DFT results

With DFT (r2SCAN), we obtain for AgBiS2 (silver bismuth sulfide) in R-3m an αe of 0.748, an electron polaron binding energy of 19 meV, a polaron-renormalized electron effective mass of 0.32 m_0, an αh of 0.801, a binding energy E_pol of a hole polaron of 21 meV and an effective mass of the hole polaron of 0.36 m_0.